First-principles data

When Nb5TeSeS2 (Cm) is calculated with optB88-vdW (remark: doubtful: it includes the strain energy of another functional's geometry), the energy relative to the composition-weighted average of Nb₅Se₂S₂ and Nb₅Te₂S₂ in their C2/m forms is 5.483 meV/atom.